Calculated properties

Task: estimate the WC result for monoclinic ordered Sr₀.₅Ca₀.₅N₂ [C2].
Answer: atomic volume 14 Å^3/atom